Ta2Nb2As3P5 in P1 by LDA (remark: doubtful: it includes the strain energy of another functional's geometry) → energy relative to the composition-weighted average of TaNbAs<sub>4</sub> and TaNbP<sub>4</sub> in their Cm forms 15.22 meV/atom